Calculated properties

| crystal | space group | case | method | remark | effective mass of electrons [mₑ] | lab value |
|---|---|---|---|---|---|---|
| H3Se2 | No. 1 | - | r2SCAN+D3(BJ) | - | 0.51 | - |
| Ba5Sb2OTe | No. 123 | - | MVS | - | 0.29 | - |
| Pb2MgZnS4 | Pm | - | TASK | - | 0.72 | - |
| tantala (Ta2O5) | No. 12 | (010)-plane biaxial strain: -2.25% | HSE06 | - | 0.67 | - |
| Cs3PSeS2 | No. 8 | Cm atomic arrangement with 33% mixed pairs | LDA | - | 0.66 | - |
| α-PbO | P4/nmm | +2.25% shear strain between [100] and [001] | HSE06 | - | 0.32 | - |
| C2N2Te2Se | Pnma | at 1 GPa | r2SCAN+D4+SOC | - | 0.58 | - |
| CaK2Se2 | P-3m1 | +0.8% biaxial strain in the (10-10) plane | MS0 | - | 0.30 | - |
| orthorhombic perovskite SZO | No. 62 | - | r²SCAN | - | 0.70 | - |
| LaAlTiO5 | No. 15 | - | r²SCAN | doubtful | 3.76 | - |
| GeCl2F3I | No. 64 | - | r2SCAN+rVV10 | - | 1.00 | - |
| ScBiS3 | No. 161 | (0001)-plane biaxial strain: -1% | r2SCAN+rVV10 | - | 0.70 | - |
| phosphorus (P) | No. 166 | - | LDA | - | 0.45 | P (black phosphorus, Cmce): electron mass 0.33 m_e (single crystal, cyclotron mass, field perpendicular to ac plane, 10.4 meV, cyclotron resonance) |
| TlCaSbBr6 | No. 149 | - | vdW-DF3-opt2 | doubtful | 1.05 | - |
| Lu2ScNbO7 | No. 8 | - | PBEsol | doubtful: two programs disagree under PBEsol | 2.80 | - |
| Cu2HfTe3 | No. 44 | - | PBEsol | - | 0.75 | - |
| LaRhH6 | R-3m | - | optB86b-vdW | doubtful | 0.59 | - |
| RbCrS2O8 | No. 147 | strained +3.6% in shear between [0001] and [1-100] | PBEsol | doubtful | 5.77 | - |
| ordered Mg0.5Cd0.5S | No. 156 | - | SCAN+rVV10 | - | 0.22 | - |
| zinc metatitanate (ZnTiO3) | No. 62 | - | PBEsol | doubtful | 0.90 | - |
| C2H7ClN4O4Se | No. 2 | - | LDA | doubtful | 3.34 | - |
| Be2Mg3Se2Te3 | No. 160 | lattice fixed to that of Be2Cd3Se2Te3 | MGGAC | - | 0.30 | - |
| C14H4Se12 | P21 | on the lattice of C14H4S12 | r2SCAN+D4 | - | 3.38 | - |
| ordered KI1.5Br0.5 | No. 12 | - | PBEsol+D3(BJ) | - | 0.56 | - |
| Yb4As2O | I4/mmm | - | vdW-DF2 | - | 0.24 | - |
| Ca3SeO6 | No. 148 | - | LDA | doubtful | 1.04 | - |
| RbLi2BrCl2 | No. 71 | +1.6% strain along the [010] axis, no transverse cell relaxation | PBEsol | - | 0.39 | - |
| FeSbTe | No. 14 | - | r²SCAN | doubtful | 2.76 | - |
| Li2O | Pnma | at 8 GPa | LAK | - | 1.11 | - |
| tetragonal potassium niobate | - | (110)-plane biaxial strain: -1% | PBEsol | - | 0.39 | - |
| ordered In0.2Sc0.8N | No. 166 | - | r²SCAN | - | 0.41 | - |
| Cs2LiRhF6 | No. 225 | - | optB88-vdW | - | 2.64 | - |